First-principles data

Bi3ScO6 [R-3] was studied in DD-RSH-CAM with spin-orbit coupling, where its calculated VBM–CBM gap equals 3.8 eV. Within r2SCAN, the (010) surface of PtAuAsS2 [Cmc21] (remark: may be polar) is found to have a specific surface energy of 0.5 J/m2. Ti2PbC [P63/mmc] was studied in r2SCAN, where its V/N equals 16 Å³ per atom. The (311) surface of Pd3Au13 [C2/m] (slab: large) was studied in r2SCAN, where its r²SCAN ΔE_ads(H) equals -0.19 eV, its ΔE_ads(OOH) at the r²SCAN level equals 4.191 eV and its difference in adsorption energy (H minus OOH) at the r2SCAN level equals -4.38 eV.